Relaxed structures from a DFT study of the ligand transfer F* + SiHCl(CH3)2 → Cl* + SiHF(CH3)2, which hands Cl to a top Cd atom (originally bonded to 7 F) on CdF2(111)

They can include metastable forms and reference structures, such as a clean host or a free molecule. Learned potentials proposed many of the starting structures, and made any amorphous part.

A slab (C2Cd36ClF72H7Si), relaxed in r2SCAN+rVV10 with the first 24 atoms held:
119
Lattice="13.1402 0 0 6.5701 11.3798 0 0 0 25" pbc="T T F"
F 0 -0.001 6.001
F 6.57 0 6.001
F 3.285 1.897 6.001
F 9.856 1.896 6.001
F 6.569 3.794 6.001
F 13.14 3.795 6.001
F 3.284 5.689 6.001
F 9.854 5.689 6.001
F 6.571 7.588 6.001
F 13.14 7.586 6.001
F 9.855 9.484 6
F 16.425 9.484 6.001
Cd 2.191 0 6.79
Cd 8.761 0 6.79
Cd 5.476 1.897 6.79
Cd 12.045 1.897 6.79
Cd 2.19 3.793 6.79
Cd 8.761 3.793 6.791
Cd 5.476 5.689 6.791
Cd 12.046 5.69 6.79
Cd 8.76 7.586 6.79
Cd 15.331 7.586 6.79
Cd 5.476 9.483 6.79
Cd 12.046 9.483 6.79
F 10.954 0.006 7.572
F 7.669 1.89 7.562
F 14.236 1.9 7.559
F 4.385 3.785 7.564
F 10.954 3.796 7.561
F 7.663 5.688 7.56
F 14.243 5.701 7.576
F 10.94 7.586 7.562
F 17.508 7.591 7.577
F 7.659 9.483 7.564
F 14.246 9.474 7.577
F 10.951 11.378 7.56
F 2.186 0.003 9.104
F 5.496 1.865 9.116
F 12.056 1.914 9.118
F 8.764 3.79 9.105
F 15.329 3.795 9.112
F 5.462 5.711 9.106
F 12.048 5.69 9.111
F 8.723 7.588 9.117
F 12.071 9.482 9.104
F 18.594 9.481 9.124
F 15.34 11.36 9.124
F 15.338 7.599 9.16
Cd 10.955 0.007 9.903
Cd 1.1 1.9 9.888
Cd 7.677 1.892 9.881
Cd 4.392 3.775 9.864
Cd 10.952 3.799 9.888
Cd 7.646 5.695 9.883
Cd 14.236 5.692 9.898
Cd 10.929 7.588 9.863
Cd 17.501 7.599 9.942
Cd 7.655 9.491 9.88
Cd 14.257 9.472 9.942
Cd 10.965 11.365 9.883
F 3.295 1.881 10.645
F 6.563 3.815 10.624
F 9.838 5.69 10.643
F 9.878 9.488 10.623
F 13.134 0.008 10.658
F 9.866 1.895 10.659
F 13.153 3.816 10.694
F 3.301 5.662 10.661
F 6.512 7.596 10.704
F 13.108 7.586 10.662
F 13.178 11.334 10.704
F 16.442 9.511 10.774
F 1.118 1.897 12.2
F 7.64 1.955 12.151
F 4.42 3.725 12.182
F 10.937 3.812 12.2
F 7.642 5.699 12.2
F 14.27 5.75 12.228
F 10.871 7.586 12.182
F 7.729 9.492 12.151
F 10.971 11.363 12.201
F 10.983 0.056 12.251
F 17.41 7.543 12.34
F 14.254 9.366 12.34
Cd 0.052 0.033 12.992
Cd 3.31 1.859 12.983
Cd 9.858 1.958 12.991
Cd 6.584 3.775 12.984
Cd 13.152 3.814 13.012
Cd 3.336 5.562 12.955
Cd 9.811 5.693 12.984
Cd 6.564 7.589 13.007
Cd 13.004 7.566 12.956
Cd 9.832 9.485 12.983
Cd 13.147 11.375 13.007
Cd 16.514 9.634 13.111
F 2.216 3.761 13.728
F 12.004 5.695 13.729
F 2.219 0.005 13.786
F 8.674 0.212 13.769
F 5.483 1.87 13.791
F 12.078 1.953 13.774
F 8.749 3.819 13.787
F 5.485 5.633 13.783
F 8.733 7.581 13.791
F 5.703 9.514 13.77
F 11.991 9.461 13.783
F 15.123 7.227 14.166
H 16.2 9.082 14.787
H 4.5 6.717 15.722
Si 15.45 7.803 15.74
H 13.417 9.159 15.716
C 17.151 7.431 16.395
H 17.774 8.325 16.434
C 14.285 9.102 16.384
H 14.749 10.088 16.406
Cl 14.42 6.051 16.497
H 17.094 6.962 17.378
H 13.913 8.831 17.373

A slab (C2Cd36ClF72H7Si), relaxed in r2SCAN+rVV10 with the first 24 atoms held:
119
Lattice="13.1402 0 0 6.5701 11.3798 0 0 0 25" pbc="T T F"
F 0 -0.001 6.001
F 6.57 0 6.001
F 3.285 1.897 6.001
F 9.856 1.896 6.001
F 6.569 3.794 6.001
F 13.14 3.795 6.001
F 3.284 5.689 6.001
F 9.854 5.689 6.001
F 6.571 7.588 6.001
F 13.14 7.586 6.001
F 9.855 9.484 6
F 16.425 9.484 6.001
Cd 2.191 0 6.79
Cd 8.761 0 6.79
Cd 5.476 1.897 6.79
Cd 12.045 1.897 6.79
Cd 2.19 3.793 6.79
Cd 8.761 3.793 6.791
Cd 5.476 5.689 6.791
Cd 12.046 5.69 6.79
Cd 8.76 7.586 6.79
Cd 15.331 7.586 6.79
Cd 5.476 9.483 6.79
Cd 12.046 9.483 6.79
F 10.954 0.005 7.572
F 7.669 1.89 7.562
F 14.236 1.901 7.56
F 4.385 3.784 7.564
F 10.954 3.796 7.561
F 7.663 5.688 7.561
F 14.242 5.701 7.576
F 10.94 7.586 7.562
F 17.507 7.591 7.576
F 7.659 9.483 7.563
F 14.246 9.474 7.577
F 10.951 11.378 7.56
F 2.185 0.002 9.104
F 5.496 1.866 9.117
F 12.056 1.913 9.117
F 2.19 3.796 9.112
F 8.766 3.79 9.104
F 5.46 5.712 9.106
F 12.049 5.691 9.111
F 8.723 7.588 9.117
F 12.07 9.481 9.105
F 18.593 9.48 9.124
F 15.34 11.36 9.125
F 15.338 7.598 9.16
Cd 10.955 0.006 9.903
Cd 1.099 1.9 9.888
Cd 7.678 1.893 9.88
Cd 4.392 3.776 9.864
Cd 10.954 3.799 9.888
Cd 7.646 5.695 9.883
Cd 14.237 5.691 9.9
Cd 10.93 7.588 9.863
Cd 17.5 7.599 9.943
Cd 7.655 9.49 9.881
Cd 14.258 9.473 9.94
Cd 10.964 11.365 9.882
F 3.295 1.88 10.644
F 6.565 3.815 10.622
F 9.839 5.691 10.644
F 9.875 9.487 10.623
F 13.132 0.005 10.658
F 9.868 1.896 10.66
F 13.154 3.815 10.693
F 3.301 5.663 10.668
F 6.51 7.595 10.706
F 13.11 7.587 10.663
F 13.177 11.334 10.704
F 16.443 9.511 10.772
F 7.643 1.955 12.15
F 1.114 1.89 12.196
F 4.422 3.724 12.18
F 10.942 3.814 12.201
F 7.644 5.7 12.2
F 14.266 5.744 12.231
F 10.873 7.588 12.181
F 7.725 9.489 12.154
F 10.971 11.36 12.201
F 10.983 0.057 12.253
F 17.407 7.55 12.349
F 14.258 9.371 12.339
Cd 0.05 0.031 12.992
Cd 3.309 1.855 12.981
Cd 9.859 1.959 12.991
Cd 6.585 3.775 12.981
Cd 13.154 3.814 13.016
Cd 3.334 5.556 12.962
Cd 9.813 5.693 12.983
Cd 6.562 7.59 13.007
Cd 13.006 7.566 12.955
Cd 9.833 9.484 12.982
Cd 13.149 11.377 13.004
Cd 16.51 9.636 13.113
F 2.218 3.747 13.719
F 12.003 5.7 13.734
F 2.218 0.001 13.788
F 8.675 0.213 13.771
F 5.484 1.87 13.787
F 12.078 1.954 13.777
F 8.751 3.821 13.787
F 5.487 5.632 13.78
F 8.735 7.581 13.79
F 5.691 9.513 13.773
F 11.995 9.46 13.784
F 15.15 7.255 14.126
H 16.163 9.131 14.805
H 4.594 6.805 15.656
Si 15.498 7.792 15.713
H 13.455 9.135 15.711
C 17.219 7.484 16.346
Cl 14.588 5.937 16.408
H 17.797 8.406 16.397
C 14.279 9.002 16.421
H 14.74 9.98 16.565
H 4.051 6.994 17.32
H 13.855 8.64 17.357

A slab (C2Cd36ClF72H7Si), relaxed in r2SCAN+rVV10 with the first 24 atoms held:
119
Lattice="13.1402 0 0 6.5701 11.3798 0 0 0 25" pbc="T T F"
F 0 -0.001 6.001
F 6.57 0 6.001
F 3.285 1.897 6.001
F 9.856 1.896 6.001
F 6.569 3.794 6.001
F 13.14 3.795 6.001
F 3.284 5.689 6.001
F 9.854 5.689 6.001
F 6.571 7.588 6.001
F 13.14 7.586 6.001
F 9.855 9.484 6
F 16.425 9.484 6.001
Cd 2.191 0 6.79
Cd 8.761 0 6.79
Cd 5.476 1.897 6.79
Cd 12.045 1.897 6.79
Cd 2.19 3.793 6.79
Cd 8.761 3.793 6.791
Cd 5.476 5.689 6.791
Cd 12.046 5.69 6.79
Cd 8.76 7.586 6.79
Cd 15.331 7.586 6.79
Cd 5.476 9.483 6.79
Cd 12.046 9.483 6.79
F 10.956 0.01 7.567
F 1.099 1.903 7.557
F 7.671 1.89 7.559
F 4.383 3.787 7.573
F 10.953 3.798 7.559
F 7.659 5.69 7.561
F 14.247 5.7 7.584
F 10.936 7.586 7.564
F 17.502 7.582 7.576
F 7.662 9.484 7.56
F 14.246 9.473 7.577
F 10.954 11.374 7.557
F 2.192 0.001 9.101
F 5.491 1.877 9.113
F 12.064 1.927 9.116
F 8.759 3.799 9.101
F 15.337 3.807 9.124
F 5.449 5.708 9.117
F 12.068 5.697 9.111
F 8.712 7.583 9.121
F 12.071 9.473 9.107
F 18.585 9.455 9.109
F 15.341 11.361 9.121
F 15.338 7.588 9.167
Cd 10.956 0.007 9.878
Cd 1.103 1.897 9.871
Cd 7.672 1.9 9.873
Cd 4.382 3.794 9.898
Cd 10.961 3.811 9.879
Cd 7.644 5.692 9.881
Cd 14.263 5.698 9.94
Cd 10.936 7.585 9.864
Cd 7.646 9.477 9.875
Cd 14.254 9.476 9.924
Cd 10.962 11.365 9.871
Cd 17.485 7.576 9.966
F 3.306 1.885 10.644
F 9.867 1.912 10.636
F 6.556 3.814 10.633
F 9.861 5.695 10.63
F 9.867 9.479 10.618
F 19.689 11.347 10.614
F 13.171 3.842 10.703
F 6.479 7.586 10.723
F 13.123 7.582 10.68
F 16.453 9.499 10.744
F 13.167 11.35 10.681
F 3.302 5.668 10.76
F 1.07 1.816 12.126
F 7.657 1.953 12.148
F 10.976 0.084 12.209
F 4.415 3.736 12.236
F 10.951 3.822 12.192
F 7.694 5.702 12.171
F 10.885 7.591 12.185
F 7.709 9.468 12.158
F 10.965 11.335 12.187
F 14.289 5.783 12.338
F 14.268 9.429 12.289
F 17.357 7.572 12.451
Cd 0.038 0.02 12.961
Cd 6.578 0.001 12.986
Cd 3.306 1.813 12.959
Cd 9.864 1.968 12.972
Cd 6.599 3.775 12.978
Cd 13.138 3.797 13.002
Cd 9.825 5.698 12.981
Cd 6.561 7.589 13.008
Cd 13.02 7.586 12.967
Cd 9.833 9.471 12.979
Cd 16.489 9.667 13.053
Cd 3.33 5.515 13.151
F 8.702 0.187 13.741
F 2.127 3.567 13.653
F 5.618 9.544 13.725
F 5.498 1.84 13.772
F 12.061 1.943 13.778
F 8.766 3.816 13.788
F 5.603 5.646 13.762
F 11.996 5.704 13.765
F 8.739 7.586 13.8
F 12.019 9.462 13.787
F 8.779 11.349 13.78
F 15.123 7.68 14.144
H 16.175 9.446 14.966
H 5.173 7.255 15.395
Si 15.96 7.998 15.608
Cl 15.83 5.642 15.688
C 4.609 7.842 16.123
H 18.212 8.823 16.227
H 13.709 8.429 16.493
C 14.715 8.395 16.919
H 4.662 7.287 17.062
H 14.925 9.375 17.35
H 14.723 7.649 17.713

A slab (C2Cd36ClF72H7Si), relaxed in r2SCAN+rVV10 with the first 24 atoms held:
119
Lattice="13.1402 0 0 6.5701 11.3798 0 0 0 25" pbc="T T F"
F 0 -0.001 6.001
F 6.57 0 6.001
F 3.285 1.897 6.001
F 9.856 1.896 6.001
F 6.569 3.794 6.001
F 13.14 3.795 6.001
F 3.284 5.689 6.001
F 9.854 5.689 6.001
F 6.571 7.588 6.001
F 13.14 7.586 6.001
F 9.855 9.484 6
F 16.425 9.484 6.001
Cd 2.191 0 6.79
Cd 8.761 0 6.79
Cd 5.476 1.897 6.79
Cd 12.045 1.897 6.79
Cd 2.19 3.793 6.79
Cd 8.761 3.793 6.791
Cd 5.476 5.689 6.791
Cd 12.046 5.69 6.79
Cd 8.76 7.586 6.79
Cd 15.331 7.586 6.79
Cd 5.476 9.483 6.79
Cd 12.046 9.483 6.79
F 10.954 0.001 7.569
F 1.096 1.899 7.572
F 7.663 1.897 7.563
F 4.376 3.795 7.57
F 10.948 3.792 7.563
F 7.664 5.688 7.564
F 14.24 5.688 7.57
F 4.383 7.589 7.564
F 10.951 7.585 7.562
F 7.665 9.487 7.567
F 14.235 9.482 7.563
F 10.951 11.378 7.565
F 2.186 0.004 9.119
F 8.77 0 9.111
F 5.468 1.898 9.115
F 12.051 1.897 9.12
F 2.186 3.784 9.13
F 8.754 3.79 9.115
F 5.473 5.689 9.115
F 12.049 5.685 9.112
F 8.755 7.596 9.109
F 15.336 7.588 9.116
F 5.482 9.492 9.12
F 12.047 9.477 9.114
Cd 10.965 0.006 9.906
Cd 1.093 1.891 9.919
Cd 7.665 1.895 9.885
Cd 4.373 3.79 9.901
Cd 10.943 3.796 9.88
Cd 7.661 5.693 9.886
Cd 14.239 5.684 9.896
Cd 4.385 7.589 9.881
Cd 10.948 7.586 9.884
Cd 7.663 9.494 9.905
Cd 14.241 9.481 9.881
Cd 10.952 11.374 9.882
F 6.582 0.001 10.648
F 9.847 5.704 10.646
F 0.005 0.009 10.711
F 3.286 1.88 10.687
F 9.86 1.892 10.666
F 6.561 3.792 10.669
F 13.127 3.79 10.68
F 3.286 5.691 10.672
F 6.574 7.59 10.665
F 13.144 7.572 10.664
F 9.85 9.483 10.666
F 16.437 9.494 10.664
F 7.671 1.899 12.205
F 4.358 3.788 12.227
F 10.904 3.828 12.191
F 7.667 5.685 12.206
F 14.246 5.668 12.228
F 4.381 7.579 12.193
F 10.951 7.587 12.205
F 7.659 9.484 12.237
F 14.234 9.473 12.19
F 10.993 11.354 12.197
F 10.964 0.014 12.253
F 14.242 1.917 12.265
Cd 3.332 1.832 13.005
Cd 9.83 1.903 12.988
Cd 6.566 3.791 12.992
Cd 13.069 3.815 12.989
Cd 3.322 5.745 13.004
Cd 9.835 5.7 12.987
Cd 6.579 7.591 12.992
Cd 13.143 7.581 12.988
Cd 9.866 9.465 12.993
Cd 16.428 9.485 12.976
Cd 13.153 11.362 12.979
Cd 0.011 0.003 13.076
F 5.515 1.879 13.778
F 11.975 1.989 13.774
F 8.746 3.792 13.803
F 5.51 5.701 13.778
F 12.015 5.711 13.791
F 8.765 7.576 13.787
F 15.327 7.619 13.774
F 18.577 9.43 13.77
F 12.06 9.465 13.785
F 8.835 11.341 13.759
F 15.307 11.356 13.769
Cl 2.211 3.809 14.424
F 13.053 0.151 15.464
H 10.095 0.258 15.682
H 10.288 2.021 15.766
H 12.91 3.225 16.213
C 10.474 1.08 16.291
Si 12.274 0.896 16.69
C 13.101 2.514 17.018
H 14.181 2.409 17.128
H 9.883 1.098 17.21
H 19.033 11.337 17.822
H 12.708 2.947 17.942
